Computed values

[DFT (r2SCAN)] orthorhombic BaLaZn4 [Imm2]: formation enthalpy = -0.27 eV per atom
[r2SCAN+U shifted to the HSE06 gap] tetragonal CuMg30NiO32 [P4/mmm]: direct absorption onset at α = 1 μm⁻¹ = 4.45 eV, computed absorption threshold measured from the band-gap energy = 1.21 eV, direct absorption onset at α = 10 μm⁻¹ = 8.08 eV, direct-transition absorption coefficient α(589 nm) = 0.00 per μm, limiting efficiency of a 0.5-micrometre-thick solar cell based on the direct absorption spectrum = 0.1 %
[DFT (r2SCAN)] langasite-type La3Ga5GeO14: in-plane (ab) hole effective mass = 4.2 m0, mh* (∥ c) = 4.9 m0
[DFT (r2SCAN)] tetragonal YVMnGe2 [I-4m2]: 4d-projected local density of states at the Fermi level per eV per yttrium atom = 0.57, 3d-projected local density of states at the Fermi level per eV per vanadium atom = 1.70, 3d-projected local density of states at the Fermi level per eV per manganese atom = 0.56, 4s-projected local density of states at the Fermi level per eV per germanium atom = 0.026, 4p-projected local density of states at the Fermi level per eV per germanium atom = 0.18